Relaxed structures from a DFT study of P on Sb's site at the Ga core of the 30° Shockley partial in GaSb (F-43m)

They can include metastable forms and reference structures, such as a clean host or a free molecule. Learned potentials proposed many of the starting structures, and made any amorphous part.

The defect in the dipole's cell (Ga288PSb287, charge +1), relaxed in r2SCAN:
576
Lattice="23.1983 -21.2788 1.0439 21.9976 21.2788 -0.9209 0 0 17.3492" pbc="T T T"
Sb 13.517 10.183 -0.39
Ga 31.094 11.02 -0.293
Ga 16.042 11.057 -0.251
Sb 18.609 6.638 -0.2
Sb 26.165 6.623 -0.153
Ga 21.121 7.51 -0.166
Ga 28.673 7.5 -0.202
Sb 28.6 10.149 -0.225
Sb 21.089 10.167 -0.18
Ga 23.596 11.044 -0.175
Sb 16.069 13.723 -0.22
Ga 26.095 14.583 -0.168
Sb 23.715 3.085 -0.078
Ga 18.674 3.983 -0.127
Ga 26.21 3.97 -0.105
Sb 23.595 13.702 -0.138
Ga 18.593 14.596 -0.148
Sb 26.122 17.24 -0.088
Sb 18.658 17.256 -0.057
Ga 21.18 18.153 -0.032
Sb 14.02 -0.484 0.149
Ga 16.463 0.449 0.058
Ga 23.834 0.431 0.053
Ga 14.038 -3.148 0.305
Ga 29.068 -3.095 0.264
Sb 31.692 -7.5 0.433
Sb 34.224 -3.872 0.433
Ga 11.612 -6.833 0.501
Ga 34.21 -6.56 0.535
Sb 11.629 -4.219 0.508
Sb 9.09 -7.616 0.65
Ga 6.611 -3.137 0.768
Ga 36.763 -3.016 0.931
Sb 6.651 -0.457 0.931
Ga 4.215 0.478 1.044
Sb 44.594 -0.458 1.181
Ga 42.117 0.447 1.25
Sb 4.567 3.12 1.303
Sb 36.916 -0.363 1.413
Ga 7.122 3.989 1.372
Sb 7.179 6.651 1.478
Ga 37.312 4.066 1.616
Sb 37.295 6.699 1.697
Ga 9.717 7.502 1.69
Sb 12.361 3.045 1.83
Ga 12.256 11.1 1.752
Sb 34.815 3.284 1.853
Ga 14.867 3.977 1.948
Sb 14.813 6.637 1.861
Sb 17.312 10.179 1.931
Sb 32.365 10.151 1.858
Sb 10.368 -0.676 2.003
Ga 29.952 3.979 2.01
Sb 22.381 6.624 2.012
Sb 29.944 6.631 1.969
Ga 17.332 7.518 1.954
Ga 24.885 7.501 2.002
Ga 32.466 7.494 1.978
Sb 24.846 10.156 1.99
Ga 27.345 11.032 1.95
Ga 19.828 11.053 1.985
Sb 19.841 13.712 2.024
Sb 27.335 13.684 1.981
Ga 22.351 14.595 2.041
Sb 32.525 -0.422 2.128
Sb 19.944 3.091 2.066
Sb 27.469 3.087 2.066
Ga 22.447 3.97 2.077
Sb 22.403 17.253 2.132
Ga 24.909 18.15 2.107
Sb 25.137 -0.454 2.212
Ga 20.098 0.441 2.242
Ga 27.63 0.435 2.169
Ga 22.763 -17.266 2.346
Sb 17.611 -0.451 2.288
Ga 12.736 0.437 2.261
Sb 20.26 -18.166 2.382
Sb 22.827 -14.61 2.432
Ga 25.34 -13.725 2.441
Ga 22.831 -6.643 2.442
Sb 22.772 -3.988 2.371
Ga 17.755 -3.105 2.396
Ga 25.276 -3.106 2.375
Ga 17.805 -13.708 2.518
Sb 17.846 -11.061 2.524
Sb 25.369 -11.066 2.473
Ga 20.347 -10.179 2.476
Ga 27.885 -10.185 2.52
Sb 20.328 -7.526 2.458
Sb 27.88 -7.524 2.493
Ga 15.315 -6.665 2.537
Sb 15.274 -4.01 2.483
Sb 30.357 -3.972 2.476
Ga 32.865 -3.042 2.53
Ga 30.395 -6.634 2.575
Ga 10.339 -3.265 2.613
Sb 32.942 -11.096 2.684
Ga 12.849 -10.22 2.666
Sb 12.836 -7.58 2.694
Sb 35.476 -7.497 2.738
Ga 34.792 0.759 2.667
Ga 7.83 -6.722 2.822
Sb 7.844 -4.078 2.883
Ga 38.007 -6.643 2.98
Ga 8.111 0.451 2.992
Sb 38.059 -3.977 3.071
Ga 40.61 -3.124 3.163
Sb 3.05 -0.46 3.217
Ga 0.576 0.455 3.285
Sb 40.88 -0.469 3.402
Ga 38.413 0.405 3.509
Sb 8.432 3.067 3.527
Sb 38.532 3.095 3.733
Ga 10.999 3.885 3.922
Sb 10.995 6.576 3.892
Ga 35.904 7.49 3.863
Sb 13.517 10.182 3.949
Ga 33.634 4.375 3.982
P 33.596 6.762 3.971
Ga 13.516 7.502 4.003
Ga 31.102 11.053 4.018
Sb 18.602 6.632 4.139
Ga 28.64 7.508 4.11
Sb 28.606 10.161 4.104
Ga 16.039 11.065 4.087
Sb 16.058 13.734 4.119
Sb 16.152 3.091 4.16
Sb 31.252 3.146 4.155
Ga 18.668 3.974 4.214
Ga 26.207 3.966 4.228
Sb 26.146 6.622 4.168
Ga 21.116 7.508 4.173
Sb 21.088 10.166 4.156
Ga 23.596 11.047 4.161
Sb 23.605 13.706 4.197
Ga 18.583 14.598 4.195
Ga 26.11 14.591 4.167
Sb 26.158 17.252 4.245
Ga 31.306 0.45 4.309
Sb 23.714 3.084 4.255
Sb 18.638 17.257 4.293
Ga 21.157 18.152 4.313
Sb 21.393 -0.455 4.396
Sb 28.831 -0.43 4.392
Ga 16.294 0.446 4.427
Ga 23.88 0.432 4.372
Sb 23.997 -18.161 4.51
Ga 26.52 -17.262 4.523
Ga 21.506 -3.111 4.529
Sb 13.793 -0.476 4.543
Ga 19.016 -17.271 4.568
Sb 19.074 -14.613 4.646
Sb 26.592 -14.605 4.614
Ga 21.576 -13.723 4.607
Sb 21.6 -11.065 4.64
Ga 24.107 -10.181 4.638
Sb 24.094 -7.523 4.619
Ga 19.064 -6.662 4.627
Ga 26.606 -6.642 4.646
Sb 19.014 -4.004 4.562
Sb 26.555 -3.984 4.567
Ga 14.011 -3.126 4.645
Ga 29.063 -3.081 4.608
Ga 29.118 -13.724 4.68
Sb 29.157 -11.059 4.702
Ga 16.576 -10.219 4.702
Sb 16.568 -7.56 4.69
Sb 14.082 -11.138 4.796
Ga 31.683 -10.177 4.825
Sb 31.699 -7.499 4.768
Ga 11.549 -6.652 4.847
Sb 34.246 -3.874 4.766
Ga 34.219 -6.561 4.868
Sb 11.524 -3.982 4.86
Sb 9.076 -7.579 4.975
Ga 6.671 -3.15 5.1
Ga 36.808 -3.059 5.245
Sb 6.917 -0.481 5.209
Ga 34.881 0.757 5.173
Ga 4.418 0.451 5.335
Sb 44.507 -0.458 5.552
Ga 42.028 0.45 5.635
Sb 4.594 3.109 5.63
Sb 37.158 -0.433 5.692
Ga 7.137 3.981 5.691
Sb 7.19 6.646 5.803
Ga 37.344 4.065 5.922
Sb 34.853 3.269 6.045
Sb 37.307 6.698 5.969
Ga 9.723 7.501 6.021
Ga 32.465 7.499 5.995
Sb 32.364 10.152 6.145
Ga 12.256 11.101 6.089
Sb 12.322 3.026 6.187
Sb 14.8 6.621 6.204
Sb 29.943 6.638 6.238
Ga 14.848 3.953 6.293
Ga 29.942 3.987 6.295
Sb 22.383 6.625 6.348
Ga 17.322 7.508 6.291
Ga 24.885 7.5 6.335
Sb 17.308 10.171 6.265
Sb 24.845 10.154 6.325
Ga 19.826 11.046 6.321
Ga 27.345 11.028 6.281
Sb 27.329 13.679 6.324
Sb 32.754 -0.361 6.416
Sb 19.95 3.092 6.401
Sb 27.462 3.089 6.403
Ga 22.451 3.97 6.413
Sb 19.844 13.706 6.357
Ga 22.355 14.593 6.373
Ga 24.919 18.155 6.431
Ga 20.125 0.441 6.537
Ga 27.58 0.436 6.549
Sb 22.412 17.252 6.457
Sb 17.645 -0.456 6.558
Sb 25.101 -0.457 6.575
Sb 20.243 -18.164 6.724
Ga 22.752 -17.264 6.688
Sb 22.769 -3.989 6.713
Ga 17.758 -3.109 6.719
Ga 25.271 -3.108 6.715
Sb 22.821 -14.608 6.77
Ga 17.812 -13.702 6.805
Ga 25.334 -13.717 6.781
Sb 25.37 -11.058 6.81
Ga 20.348 -10.178 6.813
Sb 20.325 -7.525 6.8
Sb 27.89 -7.513 6.829
Ga 22.828 -6.644 6.782
Sb 15.278 -4.015 6.8
Sb 30.382 -3.949 6.807
Ga 32.896 -3.002 6.849
Ga 12.57 0.421 6.762
Sb 17.848 -11.056 6.862
Ga 27.888 -10.176 6.859
Ga 15.321 -6.669 6.859
Ga 30.41 -6.617 6.907
Sb 32.944 -11.097 7.02
Ga 12.849 -10.223 6.955
Sb 12.84 -7.585 6.957
Sb 35.472 -7.497 7.079
Ga 10.308 -3.261 7.138
Ga 7.823 -6.732 7.168
Ga 38 -6.642 7.329
Sb 7.82 -4.091 7.259
Sb 38.042 -3.975 7.434
Ga 40.587 -3.113 7.514
Sb 3.106 -0.453 7.478
Ga 7.939 0.477 7.498
Ga 0.629 0.456 7.562
Sb 10.291 -0.669 7.751
Sb 40.762 -0.45 7.797
Ga 38.273 0.484 7.945
Sb 8.393 3.09 7.884
Sb 38.506 3.141 8.088
Sb 10.984 6.583 8.234
Sb 33.624 6.667 8.246
Ga 36.107 7.56 8.184
Ga 10.977 3.897 8.272
Ga 33.647 4.016 8.297
Ga 13.51 7.503 8.342
Sb 13.516 10.182 8.285
Ga 31.095 11.019 8.333
Ga 28.671 7.5 8.426
Sb 28.601 10.148 8.437
Ga 16.042 11.056 8.423
Sb 16.171 3.087 8.496
Sb 31.179 3.124 8.477
Ga 18.674 3.984 8.548
Sb 18.608 6.639 8.475
Sb 26.163 6.623 8.494
Ga 21.12 7.511 8.509
Sb 21.088 10.167 8.494
Ga 23.596 11.044 8.498
Sb 16.068 13.723 8.451
Sb 23.594 13.702 8.537
Ga 18.593 14.595 8.527
Ga 26.095 14.584 8.505
Ga 31.405 0.483 8.556
Sb 23.714 3.086 8.594
Ga 26.209 3.971 8.566
Sb 26.121 17.241 8.586
Sb 18.658 17.255 8.617
Ga 21.18 18.153 8.643
Sb 21.343 -0.449 8.746
Sb 28.914 -0.445 8.689
Ga 16.462 0.449 8.732
Ga 23.834 0.432 8.725
Sb 24.008 -18.161 8.837
Ga 26.529 -17.264 8.848
Sb 14.019 -0.484 8.823
Ga 19.01 -17.266 8.911
Sb 26.597 -14.607 8.941
Ga 21.557 -13.726 8.94
Sb 19.005 -3.988 8.901
Sb 26.557 -3.986 8.901
Ga 21.5 -3.103 8.867
Ga 29.068 -3.095 8.938
Sb 19.047 -14.608 8.97
Ga 29.125 -13.735 9.01
Sb 21.598 -11.068 8.976
Sb 29.157 -11.067 9.037
Ga 16.59 -10.186 9.041
Ga 24.106 -10.183 8.976
Sb 16.567 -7.534 9.031
Sb 24.096 -7.525 8.955
Ga 19.062 -6.644 8.967
Ga 26.608 -6.644 8.981
Ga 14.038 -3.148 8.978
Sb 14.094 -11.068 9.128
Sb 31.693 -7.501 9.107
Sb 34.228 -3.874 9.106
Ga 31.681 -10.18 9.16
Ga 11.612 -6.833 9.174
Ga 34.21 -6.561 9.208
Sb 11.629 -4.219 9.181
Sb 9.09 -7.617 9.296
Ga 6.61 -3.136 9.445
Ga 36.773 -3.036 9.603
Sb 6.651 -0.457 9.608
Ga 4.214 0.478 9.72
Sb 44.594 -0.458 9.855
Ga 42.117 0.448 9.921
Sb 4.565 3.12 9.978
Ga 7.121 3.988 10.047
Sb 36.935 -0.392 10.086
Sb 7.177 6.65 10.153
Ga 37.315 4.056 10.298
Sb 37.35 6.693 10.337
Ga 9.715 7.501 10.366
Ga 32.368 7.56 10.445
Ga 12.255 11.098 10.426
Sb 12.361 3.044 10.505
Sb 34.832 3.218 10.498
Sb 14.814 6.637 10.537
Sb 32.348 10.196 10.496
Ga 14.868 3.976 10.623
Sb 29.897 6.63 10.606
Ga 17.334 7.519 10.63
Sb 17.312 10.179 10.606
Ga 27.349 11.03 10.617
Sb 10.368 -0.678 10.678
Sb 19.946 3.093 10.74
Sb 27.468 3.087 10.738
Ga 29.954 3.975 10.675
Sb 22.39 6.626 10.682
Ga 24.898 7.5 10.667
Sb 24.849 10.155 10.661
Ga 19.829 11.052 10.66
Sb 19.841 13.712 10.7
Sb 27.337 13.682 10.652
Ga 22.352 14.594 10.717
Sb 32.52 -0.437 10.804
Ga 27.625 0.433 10.842
Ga 22.449 3.971 10.75
Sb 22.403 17.253 10.807
Ga 24.91 18.148 10.783
Sb 25.133 -0.455 10.885
Ga 12.736 0.436 10.936
Ga 20.1 0.443 10.916
Ga 22.761 -17.266 11.02
Sb 22.772 -3.987 11.044
Ga 25.275 -3.108 11.049
Sb 17.612 -0.449 10.962
Sb 20.258 -18.165 11.055
Sb 22.819 -14.61 11.099
Ga 25.334 -13.727 11.112
Sb 25.366 -11.068 11.147
Ga 20.35 -10.177 11.148
Sb 20.33 -7.523 11.131
Ga 22.832 -6.642 11.115
Ga 17.756 -3.103 11.07
Ga 17.842 -13.709 11.169
Sb 17.852 -11.059 11.197
Ga 27.882 -10.188 11.193
Sb 27.877 -7.528 11.167
Ga 15.316 -6.662 11.21
Ga 30.393 -6.64 11.249
Sb 15.275 -4.007 11.156
Sb 30.353 -3.98 11.151
Ga 32.862 -3.054 11.203
Ga 12.855 -10.224 11.333
Ga 10.339 -3.268 11.287
Ga 34.808 0.706 11.338
Sb 32.94 -11.097 11.359
Sb 12.838 -7.582 11.367
Sb 35.476 -7.5 11.413
Ga 7.837 -6.737 11.486
Sb 7.847 -4.089 11.552
Ga 38.009 -6.653 11.655
Sb 38.064 -3.991 11.746
Ga 8.111 0.448 11.668
Ga 40.612 -3.127 11.838
Sb 3.049 -0.461 11.892
Ga 0.575 0.455 11.96
Sb 40.888 -0.472 12.077
Ga 38.42 0.394 12.185
Sb 8.431 3.066 12.202
Sb 38.537 3.085 12.41
Ga 36.108 7.557 12.525
Ga 10.999 3.883 12.596
Sb 10.995 6.575 12.567
Sb 13.517 10.182 12.624
Ga 33.628 4.168 12.66
Sb 33.588 6.775 12.652
Ga 13.515 7.502 12.678
Ga 31.099 11.046 12.693
Sb 16.154 3.092 12.835
Sb 31.211 3.088 12.83
Sb 18.61 6.633 12.814
Sb 26.151 6.623 12.842
Ga 21.128 7.507 12.848
Ga 28.645 7.514 12.783
Sb 21.092 10.166 12.83
Sb 28.603 10.164 12.779
Ga 23.601 11.044 12.836
Ga 16.039 11.063 12.764
Sb 16.058 13.731 12.798
Ga 26.115 14.587 12.841
Sb 23.718 3.087 12.93
Ga 18.67 3.975 12.889
Ga 26.21 3.967 12.903
Sb 23.609 13.704 12.872
Ga 18.583 14.596 12.871
Sb 26.16 17.248 12.919
Ga 23.882 0.435 13.047
Ga 31.278 0.407 12.983
Sb 18.638 17.256 12.97
Ga 21.157 18.151 12.989
Sb 28.808 -0.457 13.065
Sb 21.395 -0.45 13.07
Ga 16.296 0.446 13.102
Sb 23.995 -18.16 13.184
Ga 19.018 -17.271 13.243
Ga 26.518 -17.263 13.198
Sb 19.02 -3.991 13.236
Sb 26.544 -3.996 13.241
Ga 21.512 -3.103 13.204
Sb 13.794 -0.477 13.218
Sb 19.078 -14.614 13.321
Sb 26.585 -14.605 13.288
Ga 21.578 -13.725 13.282
Sb 21.598 -11.067 13.315
Ga 24.104 -10.185 13.313
Sb 24.089 -7.528 13.294
Ga 26.6 -6.652 13.321
Ga 19.078 -6.645 13.302
Ga 14.012 -3.126 13.32
Ga 29.051 -3.102 13.282
Ga 29.112 -13.726 13.354
Sb 29.154 -11.061 13.377
Ga 16.606 -10.183 13.377
Sb 16.585 -7.533 13.365
Sb 31.697 -7.502 13.443
Sb 34.246 -3.879 13.441
Sb 14.121 -11.088 13.47
Ga 31.681 -10.179 13.5
Ga 11.551 -6.656 13.521
Ga 34.218 -6.565 13.542
Sb 11.525 -3.985 13.534
Sb 9.078 -7.585 13.649
Ga 6.676 -3.162 13.774
Ga 36.815 -3.079 13.919
Sb 6.919 -0.49 13.884
Ga 34.896 0.701 13.852
Ga 4.42 0.447 14.01
Sb 44.508 -0.458 14.228
Ga 42.028 0.45 14.313
Sb 4.595 3.107 14.304
Sb 37.18 -0.462 14.369
Ga 7.137 3.98 14.366
Sb 7.188 6.645 14.476
Ga 37.342 4.061 14.591
Sb 37.359 6.697 14.672
Ga 9.722 7.501 14.695
Sb 34.873 3.199 14.753
Ga 12.255 11.101 14.764
Sb 12.322 3.026 14.862
Sb 14.802 6.62 14.878
Ga 32.361 7.57 14.882
Sb 17.309 10.171 14.94
Sb 32.346 10.204 14.859
Ga 14.848 3.953 14.967
Ga 29.944 3.979 14.979
Sb 22.395 6.626 15.027
Sb 29.89 6.634 14.95
Ga 17.325 7.508 14.965
Ga 24.903 7.499 15.02
Sb 24.849 10.152 15.003
Ga 19.828 11.045 14.995
Ga 27.348 11.025 14.963
Sb 19.846 13.705 15.032
Sb 27.331 13.676 15.002
Ga 22.357 14.592 15.047
Sb 32.745 -0.379 15.086
Sb 19.952 3.094 15.076
Sb 27.461 3.086 15.08
Ga 22.454 3.971 15.089
Sb 22.413 17.251 15.132
Ga 24.92 18.153 15.105
Sb 17.647 -0.454 15.234
Ga 20.127 0.443 15.213
Ga 27.576 0.432 15.224
Sb 25.098 -0.458 15.251
Sb 20.243 -18.163 15.402
Ga 22.751 -17.264 15.364
Sb 22.768 -3.989 15.388
Ga 17.759 -3.107 15.394
Ga 25.27 -3.11 15.39
Ga 12.57 0.42 15.437
Sb 22.814 -14.608 15.452
Ga 17.85 -13.705 15.504
Ga 25.328 -13.719 15.458
Sb 17.854 -11.056 15.538
Sb 25.367 -11.06 15.486
Ga 20.351 -10.176 15.49
Ga 27.885 -10.179 15.534
Sb 20.328 -7.523 15.476
Sb 27.887 -7.518 15.504
Ga 15.323 -6.666 15.536
Ga 22.829 -6.644 15.457
Sb 15.278 -4.012 15.476
Sb 30.376 -3.958 15.482
Ga 32.89 -3.015 15.525
Ga 12.854 -10.227 15.638
Sb 12.842 -7.586 15.633
Ga 30.406 -6.624 15.583
Sb 32.942 -11.098 15.695
Sb 35.471 -7.497 15.755
Ga 10.309 -3.264 15.813
Ga 7.831 -6.748 15.853
Sb 7.824 -4.103 15.937
Ga 37.999 -6.644 16.009
Sb 38.04 -3.977 16.119
Ga 40.585 -3.114 16.19
Sb 3.106 -0.454 16.153
Ga 0.63 0.456 16.238
Ga 7.939 0.475 16.171
Sb 10.292 -0.671 16.425
Sb 40.763 -0.45 16.474
Ga 38.274 0.486 16.623
Sb 8.393 3.088 16.558
Sb 38.506 3.144 16.761
Ga 10.977 3.896 16.945
Sb 10.985 6.583 16.908
Ga 36.105 7.559 16.862
Ga 33.645 4.019 16.972
Sb 33.624 6.669 17.033
Ga 13.51 7.504 17.015
Ga 31.406 0.481 17.227
Sb 16.171 3.087 17.17
Sb 31.18 3.123 17.16
Sb 21.343 -0.45 17.422
Sb 28.914 -0.446 17.363
Sb 24.009 -18.161 17.512
Ga 26.53 -17.265 17.522
Ga 21.5 -3.103 17.543
Ga 19.011 -17.265 17.591
Sb 26.598 -14.608 17.616
Ga 21.559 -13.725 17.631
Sb 24.096 -7.525 17.631
Ga 19.062 -6.644 17.642
Sb 19.005 -3.988 17.576
Sb 26.556 -3.986 17.577
Sb 19.05 -14.608 17.678
Ga 29.125 -13.735 17.684
Sb 21.599 -11.067 17.655
Sb 29.157 -11.067 17.712
Ga 16.59 -10.187 17.714
Ga 24.107 -10.183 17.653
Sb 16.567 -7.534 17.706
Ga 26.608 -6.644 17.657
Sb 14.094 -11.068 17.811
Ga 31.681 -10.179 17.836
